DFT results

Compound & Space group & Method & Result \\
\hline
Nb2Mo8Mn & C2/m & DFT (r2SCAN) & magnitude of C$_{Q}$(Mn) 2.54 MHz; highest pure quadrupole resonance frequency of manganese 0.743 MHz \\
Zr$_{5}$Co$_{2}$Ga & I4/mcm & DFT (r2SCAN) & magnitude of C$_{Q}$(Ga) 22.2 MHz; highest pure quadrupole resonance frequency of gallium 11.1 MHz \\
Ba2Ni2Zn & R-3m & r2SCAN+rVV10 & magnitude of C$_{Q}$(Ni) 19.9 MHz; highest pure quadrupole resonance frequency of nickel 9.96 MHz; electric field gradient V$_{zz}$ at Zn 8.61 ×10²¹ V/m²; zinc electric field gradient (EFG) asymmetry parameter 0.00; magnitude of C$_{Q}$(Zn) 25.4 MHz; highest pure quadrupole resonance frequency of zinc 7.62 MHz \\
RbCuVCl$_{6}$ & C2 & r2SCAN+U+rVV10 & magnitude of C$_{Q}$(Cu) 76.8 MHz; highest pure quadrupole resonance frequency of copper 38.4 MHz; electric field gradient V$_{zz}$ at V -8.32 ×10²¹ V/m²; vanadium electric field gradient (EFG) asymmetry parameter 0.28; magnitude of C$_{Q}$(V) 10.5 MHz; highest pure quadrupole resonance frequency of vanadium 2.23 MHz \\